Relaxed structures from a DFT study of Na on Cd's site at the Te core of the Frank partial of interstitial type in CdTe (F-43m)

They can include metastable forms and reference structures, such as a clean host or a free molecule. Learned potentials proposed many of the starting structures, and made any amorphous part.

The host after the guest has left (312 Cd and 312 Te atoms), relaxed in r2SCAN:
624
Lattice="24.1519 -24.6526 0.0031 23.9229 24.6526 -0.1369 0 0 18.5481" pbc="T T T"
Cd 41.656 2.275 -0.113
Te 33.535 3.312 -0.067
Cd 28.034 4.23 -0.05
Cd 35.851 5.035 -0.064
Te 28.036 7.085 -0.084
Te 19.867 7.165 -0.051
Cd 22.593 8.024 -0.071
Te 22.664 10.873 -0.092
Cd 17.409 12.209 -0.07
Te 27.921 -15.618 -0.031
Cd 30.616 -14.776 -0.007
Te 30.619 -11.955 -0.019
Cd 33.385 -11.342 -0.01
Cd 25.297 -10.858 -0.031
Te 33.341 -8.488 -0.02
Cd 12.034 -8.271 -0.003
Te 25.328 -8.015 -0.031
Cd 36.119 -7.942 -0.012
Cd 19.935 -7.192 -0.03
Cd 28.034 -7.116 -0.026
Te 12.132 -5.432 0.029
Te 36.068 -5.064 0.026
Te 28.089 -4.264 -0.025
Cd 30.832 -3.431 -0.017
Cd 22.657 -3.311 -0.034
Te 30.847 -0.544 0.009
Cd 33.575 0.349 -0.013
Cd 25.371 0.465 -0.041
Te 25.31 3.315 -0.043
Cd 19.796 4.292 -0.022
Te 11.839 8.657 0.012
Cd 14.684 8.802 -0.015
Te 14.631 11.672 -0.034
Te 17.042 3.414 0.051
Cd 14.566 -3.97 0.162
Cd 17.241 0.521 0.152
Cd 11.807 5.917 0.249
Te 14.71 -0.997 1.018
Cd 37.736 1.981 1.078
Cd 12.275 0.301 1.947
Cd 40.484 -1.373 2
Te 8.003 1.506 1.987
Te 43.105 -2.339 2.102
Cd 45.505 2.392 2.123
Te 12.924 4.263 2.142
Cd 39.956 5.756 2.147
Cd 24.109 23.231 2.134
Te 40.221 -5.803 2.182
Cd 42.973 -5.144 2.163
Cd 7.904 -1.293 2.242
Te 40.347 1.411 2.197
Cd 5.329 2.394 2.169
Cd 32.131 4.27 2.249
Te 37.392 4.513 2.235
Te 32.092 7.172 2.21
Cd 26.667 8.015 2.237
Cd 34.552 8.659 2.157
Te 26.707 10.86 2.213
Te 34.669 11.504 2.176
Cd 21.375 11.884 2.232
Cd 29.374 11.863 2.198
Te 21.397 14.716 2.201
Te 29.402 14.712 2.182
Cd 24.087 15.608 2.189
Cd 31.983 15.895 2.189
Cd 16.066 16.034 2.22
Te 24.08 18.438 2.16
Cd 26.731 19.418 2.164
Te 24.216 -23.251 2.265
Te 21.385 -19.444 2.286
Cd 24.009 -18.424 2.282
Te 16.003 -16.078 2.304
Te 31.921 -15.779 2.294
Te 23.953 -15.597 2.286
Cd 18.599 -14.91 2.288
Cd 26.615 -14.643 2.286
Te 34.669 -12.357 2.33
Te 18.637 -12.072 2.29
Cd 13.277 -11.812 2.324
Te 26.622 -11.81 2.291
Cd 21.254 -10.941 2.289
Cd 29.326 -10.943 2.298
Te 13.406 -8.973 2.349
Te 37.408 -9.043 2.301
Te 21.302 -8.088 2.292
Te 29.348 -8.105 2.296
Cd 15.976 -7.751 2.28
Cd 32.1 -7.363 2.295
Cd 23.975 -7.087 2.291
Te 8.072 -5.937 2.305
Te 16.175 -4.889 2.26
Cd 10.668 -4.847 2.344
Te 32.125 -4.494 2.304
Te 24.02 -4.235 2.29
Cd 18.659 -3.42 2.298
Cd 26.73 -3.318 2.297
Te 2.821 -2.403 2.294
Te 10.614 -2.02 2.35
Te 34.877 -0.883 2.35
Te 18.753 -0.529 2.298
Te 26.744 -0.462 2.296
Cd 29.471 0.432 2.326
Cd 21.409 0.525 2.285
Te 29.431 3.296 2.273
Te 21.191 3.365 2.304
Cd 23.928 4.248 2.284
Cd 15.684 4.694 2.314
Te 5.053 5.208 2.257
Cd 7.719 6.057 2.29
Te 23.961 7.093 2.252
Te 15.864 7.588 2.297
Cd 18.615 8.264 2.276
Te 18.645 11.114 2.253
Cd 13.321 12.744 2.289
Cd 34.909 -3.822 2.362
Cd 10.531 9.464 2.416
Te 14.847 -1.149 3.822
Cd 37.057 0.024 4
Te 39.038 -2.046 4.327
Cd 44.374 -1.414 4.433
Te 44.291 1.394 4.45
Te 11.936 1.507 4.403
Cd 9.225 2.226 4.428
Cd 25.518 -22.237 4.546
Cd 38.896 -4.832 4.501
Cd 14.681 -4.03 4.465
Cd 17.249 0.463 4.503
Te 4.008 1.438 4.486
Cd 41.639 2.275 4.548
Te 41.384 5.075 4.476
Cd 11.79 5.383 4.459
Te 35.952 7.898 4.477
Cd 30.717 8.098 4.531
Cd 38.484 9.243 4.491
Te 30.751 10.97 4.516
Cd 25.359 11.795 4.534
Cd 33.286 12.303 4.501
Te 25.399 14.636 4.509
Te 17.349 14.999 4.54
Cd 28.059 15.631 4.505
Cd 20.093 15.705 4.519
Te 20.105 18.524 4.483
Te 28.053 18.467 4.482
Cd 22.787 19.415 4.482
Te 22.848 22.243 4.451
Te 25.302 -19.412 4.589
Cd 20.073 -18.525 4.61
Cd 27.948 -18.456 4.591
Te 19.996 -15.71 4.612
Te 27.919 -15.631 4.596
Cd 30.611 -14.786 4.595
Cd 22.628 -14.66 4.609
Te 14.688 -12.566 4.635
Te 30.617 -11.962 4.611
Te 22.62 -11.825 4.614
Cd 17.25 -11.293 4.628
Cd 33.376 -11.314 4.643
Cd 25.293 -10.856 4.611
Te 9.49 -9.509 4.635
Te 33.338 -8.47 4.621
Te 17.359 -8.443 4.634
Te 25.326 -8.013 4.615
Cd 36.12 -7.942 4.625
Cd 19.935 -7.197 4.616
Cd 28.032 -7.114 4.617
Cd 6.726 -5.063 4.63
Te 19.991 -4.33 4.63
Te 28.087 -4.262 4.621
Cd 30.83 -3.433 4.623
Cd 22.662 -3.309 4.616
Te 6.75 -2.247 4.63
Cd 4.079 -1.378 4.611
Te 22.671 -0.452 4.638
Cd 33.571 0.349 4.63
Cd 25.383 0.466 4.632
Te 25.318 3.316 4.605
Te 33.535 3.312 4.573
Te 16.97 3.386 4.593
Cd 28.04 4.233 4.594
Cd 19.719 4.276 4.611
Te 8.994 5.048 4.571
Cd 35.848 5.041 4.576
Te 28.04 7.088 4.557
Te 19.865 7.152 4.591
Cd 22.589 8.017 4.576
Te 11.827 8.26 4.641
Cd 14.616 8.742 4.617
Te 22.667 10.867 4.551
Te 14.575 11.609 4.609
Cd 17.354 12.165 4.571
Cd 12.021 -8.158 4.672
Te 12.118 -5.318 4.706
Te 36.069 -5.062 4.666
Te 30.844 -0.546 4.654
Cd 11.134 -1.104 4.94
Cd 37.719 1.984 5.678
Cd 40.475 -1.375 6.646
Cd 45.563 2.391 6.75
Te 40.214 -5.809 6.819
Cd 42.964 -5.149 6.804
Te 43.095 -2.343 6.75
Te 40.313 1.407 6.844
Te 7.849 1.457 6.769
Cd 5.22 2.405 6.836
Cd 39.946 5.758 6.791
Cd 34.553 8.665 6.799
Te 34.679 11.511 6.818
Cd 29.378 11.876 6.834
Te 21.386 14.696 6.836
Te 29.426 14.728 6.819
Cd 24.077 15.596 6.826
Cd 32.005 15.938 6.811
Te 24.086 18.428 6.799
Cd 26.737 19.414 6.802
Cd 24.114 23.244 6.761
Te 24.281 -23.238 6.88
Te 21.396 -19.446 6.923
Cd 24.021 -18.43 6.909
Te 31.915 -15.771 6.902
Te 23.962 -15.601 6.923
Cd 18.596 -14.915 6.937
Cd 26.627 -14.651 6.919
Te 34.674 -12.415 6.931
Cd 13.285 -11.793 6.947
Te 26.621 -11.816 6.928
Cd 29.325 -10.951 6.928
Cd 21.254 -10.933 6.937
Te 37.401 -9.053 6.937
Te 21.294 -8.082 6.947
Te 29.349 -8.11 6.934
Cd 15.942 -7.557 6.917
Cd 32.098 -7.357 6.942
Cd 23.967 -7.085 6.936
Te 8.139 -5.888 6.934
Te 16.023 -4.692 6.859
Te 32.126 -4.489 6.946
Te 24.01 -4.234 6.948
Cd 18.567 -3.368 6.906
Cd 26.721 -3.322 6.943
Te 2.824 -2.403 6.918
Te 18.494 -0.488 6.892
Cd 21.198 0.483 6.91
Te 21.142 3.342 6.923
Te 29.432 3.296 6.915
Cd 23.885 4.225 6.914
Cd 32.131 4.272 6.89
Te 37.387 4.504 6.873
Te 5.078 5.224 6.897
Cd 7.763 6.072 6.883
Te 23.955 7.076 6.893
Te 32.094 7.174 6.851
Te 15.804 7.472 6.921
Cd 26.66 8.01 6.875
Cd 18.555 8.211 6.905
Cd 10.542 9.388 6.921
Te 26.713 10.859 6.852
Te 18.616 11.068 6.884
Cd 21.345 11.859 6.864
Cd 13.315 12.737 6.932
Cd 16.058 16.028 6.857
Te 15.998 -16.076 6.952
Te 18.643 -12.079 6.952
Te 13.437 -8.951 6.964
Cd 34.91 -3.813 7.001
Cd 8.042 -1.343 6.989
Te 34.888 -0.872 6.989
Te 26.746 -0.467 6.96
Cd 29.471 0.432 6.973
Cd 15.768 4.515 6.991
Cd 10.658 -4.561 7.051
Te 12.874 4.523 7.084
Te 10.748 -1.811 7.518
Te 12.166 1.985 7.974
Cd 37.051 0.035 8.667
Te 14.55 -0.958 8.767
Cd 9.524 2.437 8.836
Te 39.022 -2.052 8.968
Cd 38.891 -4.839 9.14
Cd 44.392 -1.418 9.067
Te 44.306 1.391 9.06
Te 41.393 5.074 9.107
Te 35.957 7.901 9.116
Cd 38.479 9.273 9.132
Cd 33.282 12.311 9.135
Te 25.401 14.632 9.144
Cd 28.061 15.626 9.138
Te 20.116 18.529 9.117
Te 28.065 18.462 9.119
Cd 22.798 19.421 9.115
Te 22.87 22.248 9.086
Cd 25.506 -22.234 9.216
Te 25.306 -19.411 9.225
Cd 20.081 -18.52 9.246
Cd 27.952 -18.454 9.214
Te 27.931 -15.631 9.233
Cd 30.629 -14.795 9.225
Cd 22.632 -14.661 9.242
Te 30.621 -11.97 9.24
Cd 33.387 -11.356 9.246
Cd 25.294 -10.856 9.247
Te 33.34 -8.501 9.247
Te 17.322 -8.383 9.245
Te 19.919 -4.289 9.25
Cd 14.64 -3.783 9.167
Cd 4.044 -1.383 9.246
Te 22.582 -0.447 9.245
Cd 17.014 0.351 9.249
Te 3.99 1.433 9.18
Cd 41.654 2.275 9.165
Te 25.293 3.308 9.234
Te 33.535 3.312 9.213
Cd 28.019 4.225 9.227
Cd 19.704 4.258 9.244
Cd 35.849 5.041 9.215
Te 9.031 5.185 9.218
Te 19.85 7.138 9.22
Te 28.032 7.082 9.194
Cd 22.573 8.01 9.206
Cd 30.709 8.097 9.168
Cd 14.666 8.753 9.239
Te 22.659 10.862 9.183
Te 30.75 10.971 9.152
Te 14.61 11.63 9.238
Cd 25.352 11.79 9.168
Cd 17.384 12.183 9.203
Te 17.363 15.013 9.175
Cd 20.108 15.712 9.155
Te 19.998 -15.706 9.258
Te 14.676 -12.534 9.277
Te 22.622 -11.825 9.256
Cd 17.23 -11.238 9.252
Te 9.49 -9.502 9.264
Cd 12.034 -8.186 9.285
Te 25.321 -8.013 9.256
Cd 36.116 -7.949 9.262
Cd 19.907 -7.155 9.252
Cd 28.028 -7.117 9.251
Te 12.201 -5.36 9.297
Cd 6.755 -5.107 9.266
Te 36.065 -5.071 9.3
Te 28.082 -4.265 9.264
Cd 30.824 -3.431 9.262
Cd 22.605 -3.305 9.252
Te 6.702 -2.289 9.281
Te 30.842 -0.546 9.298
Cd 33.569 0.349 9.268
Cd 25.311 0.456 9.258
Te 16.979 3.333 9.298
Te 11.841 8.494 9.294
Cd 11.801 5.711 9.517
Cd 37.732 1.984 10.351
Cd 40.474 -1.374 11.273
Cd 13.582 -0.989 11.287
Te 8.1 1.574 11.256
Cd 42.968 -5.149 11.437
Te 43.093 -2.343 11.376
Cd 5.399 2.398 11.426
Cd 45.525 2.386 11.385
Cd 39.959 5.765 11.42
Cd 34.55 8.671 11.432
Cd 32.024 15.952 11.448
Te 24.096 18.434 11.434
Cd 26.749 19.418 11.436
Cd 24.131 23.229 11.412
Te 24.238 -23.254 11.514
Cd 24.027 -18.433 11.546
Cd 26.625 -14.65 11.545
Te 40.218 -5.808 11.455
Te 15.984 -4.691 11.523
Cd 8.008 -1.202 11.514
Te 40.341 1.41 11.471
Te 29.421 3.292 11.547
Cd 32.122 4.271 11.524
Te 37.396 4.517 11.509
Cd 15.606 4.595 11.548
Te 5.055 5.207 11.535
Cd 7.712 6.084 11.531
Te 23.947 7.077 11.526
Te 32.092 7.174 11.485
Cd 26.653 8.012 11.51
Cd 18.573 8.222 11.537
Te 26.714 10.862 11.485
Te 18.628 11.08 11.523
Te 34.675 11.519 11.453
Cd 21.357 11.866 11.502
Cd 29.38 11.885 11.469
Te 21.395 14.703 11.474
Te 29.44 14.739 11.452
Cd 24.086 15.603 11.462
Cd 16.064 16.029 11.491
Te 21.4 -19.451 11.556
Te 16.007 -16.069 11.578
Te 31.919 -15.757 11.551
Te 23.964 -15.605 11.555
Cd 18.593 -14.875 11.57
Te 34.673 -12.363 11.587
Te 18.623 -12.034 11.581
Cd 13.275 -11.768 11.598
Te 26.628 -11.817 11.559
Cd 29.331 -10.95 11.555
Cd 21.246 -10.916 11.567
Te 37.407 -9.05 11.573
Te 13.41 -8.927 11.625
Te 21.276 -8.063 11.575
Te 29.352 -8.112 11.564
Cd 15.922 -7.551 11.556
Cd 32.101 -7.365 11.559
Cd 23.955 -7.079 11.57
Te 8.204 -5.87 11.567
Cd 10.775 -4.611 11.606
Te 32.127 -4.498 11.575
Te 23.982 -4.227 11.575
Cd 34.91 -3.824 11.635
Cd 18.527 -3.382 11.578
Cd 26.699 -3.322 11.576
Te 2.846 -2.401 11.584
Te 34.879 -0.886 11.623
Te 18.475 -0.498 11.574
Te 26.707 -0.467 11.583
Cd 29.441 0.427 11.605
Cd 21.181 0.479 11.563
Te 21.142 3.338 11.558
Te 12.836 4.125 11.569
Cd 23.883 4.226 11.551
Te 15.825 7.513 11.558
Cd 10.536 9.459 11.624
Cd 13.325 12.737 11.555
Te 10.836 -1.77 11.691
Cd 37.055 0.027 13.271
Te 39.033 -2.046 13.603
Cd 44.37 -1.414 13.698
Te 4.023 1.436 13.727
Te 44.296 1.394 13.709
Te 41.389 5.075 13.744
Cd 11.787 5.523 13.741
Te 35.956 7.905 13.747
Te 28.098 18.48 13.746
Cd 22.791 19.415 13.747
Te 22.843 22.242 13.713
Cd 25.524 -22.247 13.801
Cd 30.605 -14.771 13.849
Cd 38.897 -4.832 13.773
Cd 41.643 2.276 13.815
Cd 8.992 2.378 13.778
Te 33.536 3.313 13.843
Cd 35.848 5.047 13.846
Te 28.032 7.081 13.827
Cd 22.579 8.014 13.846
Cd 30.708 8.099 13.802
Cd 38.486 9.261 13.759
Te 22.668 10.866 13.82
Te 30.749 10.973 13.787
Cd 25.361 11.798 13.803
Cd 17.366 12.17 13.836
Cd 33.281 12.312 13.772
Te 25.415 14.641 13.778
Te 17.355 15.002 13.811
Cd 28.076 15.64 13.769
Cd 20.099 15.706 13.788
Te 20.11 18.525 13.753
Te 25.304 -19.421 13.863
Cd 20.079 -18.526 13.872
Cd 27.942 -18.449 13.855
Te 20.004 -15.711 13.872
Te 27.919 -15.627 13.867
Cd 22.636 -14.66 13.873
Te 14.694 -12.545 13.898
Te 30.618 -11.95 13.879
Te 22.627 -11.825 13.876
Cd 33.375 -11.303 13.891
Cd 17.225 -11.197 13.899
Cd 25.3 -10.859 13.877
Te 9.487 -9.497 13.91
Te 33.341 -8.462 13.887
Te 17.294 -8.337 13.91
Cd 12.008 -8.136 13.942
Te 25.329 -8.016 13.878
Cd 36.125 -7.941 13.896
Cd 19.898 -7.157 13.894
Cd 28.036 -7.121 13.884
Cd 6.784 -5.068 13.865
Te 36.071 -5.062 13.939
Te 19.904 -4.288 13.909
Te 28.087 -4.269 13.884
Cd 14.636 -3.895 13.881
Cd 30.829 -3.437 13.892
Cd 22.595 -3.305 13.892
Te 6.861 -2.241 13.877
Cd 4.169 -1.38 13.872
Te 14.554 -1.043 13.877
Te 30.844 -0.55 13.918
Te 22.558 -0.447 13.901
Cd 33.57 0.35 13.899
Cd 17.057 0.442 13.884
Cd 25.294 0.452 13.897
Te 25.294 3.305 13.867
Te 16.965 3.381 13.864
Cd 28.021 4.224 13.863
Cd 19.72 4.268 13.871
Te 8.977 5.182 13.874
Te 19.852 7.145 13.862
Te 11.827 8.357 13.916
Cd 14.634 8.752 13.855
Te 14.587 11.618 13.879
Te 12.117 -5.294 13.996
Te 11.743 1.804 14.234
Cd 11.509 -1.043 14.298
Cd 37.724 1.989 14.944
Cd 40.476 -1.373 15.917
Te 43.096 -2.338 16.02
Cd 45.558 2.388 16.012
Cd 24.12 23.247 16.011
Te 24.278 -23.235 16.137
Te 40.219 -5.8 16.091
Cd 42.97 -5.143 16.073
Te 2.832 -2.402 16.141
Te 7.699 1.41 16.05
Te 40.317 1.41 16.112
Cd 5.076 2.429 16.131
Te 37.39 4.506 16.141
Cd 39.949 5.76 16.057
Te 32.094 7.174 16.118
Cd 26.659 8.012 16.145
Cd 34.554 8.667 16.068
Te 26.714 10.861 16.121
Te 34.679 11.514 16.086
Cd 21.355 11.863 16.134
Cd 29.38 11.883 16.105
Te 21.392 14.7 16.106
Te 29.433 14.738 16.092
Cd 24.083 15.6 16.092
Cd 16.068 16.038 16.127
Cd 32.012 15.958 16.086
Te 24.093 18.432 16.062
Cd 26.746 19.415 16.051
Te 21.392 -19.449 16.19
Te 29.201 -19.411 16.19
Cd 24.015 -18.429 16.176
Te 16 -16.074 16.216
Te 31.889 -15.711 16.191
Te 23.965 -15.601 16.191
Cd 18.597 -14.913 16.187
Cd 26.629 -14.648 16.191
Te 34.674 -12.352 16.2
Te 18.646 -12.075 16.182
Cd 13.289 -11.795 16.211
Te 26.626 -11.814 16.198
Cd 29.33 -10.95 16.204
Cd 21.259 -10.934 16.196
Te 37.41 -9.038 16.21
Te 13.446 -8.95 16.222
Te 21.297 -8.083 16.191
Te 29.354 -8.109 16.205
Cd 15.921 -7.485 16.245
Cd 32.102 -7.357 16.213
Cd 23.971 -7.089 16.196
Te 8.158 -5.862 16.212
Te 32.131 -4.489 16.214
Te 24.011 -4.237 16.188
Cd 18.532 -3.371 16.239
Cd 26.722 -3.325 16.202
Te 26.743 -0.47 16.191
Cd 29.469 0.431 16.23
Cd 21.14 0.475 16.22
Te 21.146 3.336 16.19
Te 29.429 3.295 16.18
Cd 23.892 4.221 16.185
Cd 32.13 4.272 16.158
Cd 15.895 4.562 16.237
Cd 7.706 6.146 16.178
Te 23.954 7.074 16.161
Te 15.797 7.507 16.2
Cd 18.571 8.224 16.177
Cd 10.505 9.467 16.178
Te 18.621 11.078 16.157
Cd 13.325 12.752 16.201
Te 15.943 -4.604 16.301
Cd 10.678 -4.515 16.313
Cd 34.914 -3.81 16.272
Cd 8.111 -1.385 16.276
Te 34.895 -0.87 16.256
Te 18.399 -0.478 16.27
Te 12.983 4.716 16.398
Te 10.826 -1.748 16.845
Te 12.003 2.137 16.974
Cd 37.057 0.036 17.938
Cd 9.167 2.515 18.121
Te 39.03 -2.049 18.243
Cd 44.397 -1.414 18.335
Te 44.31 1.396 18.332
Te 22.877 22.255 18.341
Cd 38.896 -4.835 18.414
Te 41.389 5.073 18.378
Te 35.955 7.895 18.384
Cd 30.713 8.094 18.437
Cd 38.48 9.258 18.4
Te 30.744 10.966 18.423
Cd 25.358 11.792 18.438
Cd 33.277 12.297 18.404
Te 25.392 14.632 18.416
Te 17.375 15.035 18.448
Cd 28.052 15.619 18.405
Cd 20.121 15.725 18.425
Te 20.123 18.542 18.388
Te 28.031 18.453 18.387
Cd 22.805 19.429 18.379
Cd 25.44 -22.227 18.501
Te 25.282 -19.403 18.505
Cd 20.077 -18.523 18.512
Cd 27.923 -18.439 18.509
Te 19.997 -15.709 18.512
Cd 22.632 -14.665 18.509
Te 14.675 -12.55 18.541
Te 22.625 -11.829 18.516
Cd 17.244 -11.297 18.501
Te 9.466 -9.517 18.545
Te 17.361 -8.444 18.483
Cd 6.712 -5.118 18.514
Te 19.982 -4.323 18.501
Te 6.649 -2.307 18.502
Cd 3.999 -1.391 18.491
Te 22.653 -0.453 18.475
Te 3.916 1.426 18.475
Te 9.063 5.263 18.482
